DFT results

Crystal & Symmetry & Functional & Result \\
\hline
PtFeCoNi & Pmm2 & PBE & density of states within about 0.2 eV of the Fermi level 0.992 states/eV per atom; mean Fermi velocity 2.816 10⁵ m/s; spin polarisation near the Fermi level -60.69 %; largest spin moment on one atom 2.751 μB \\
CdZnTe2 & P3m1 & PBE & lowest optical phonon at the zone centre (negative if imaginary) 33.78 cm⁻¹ \\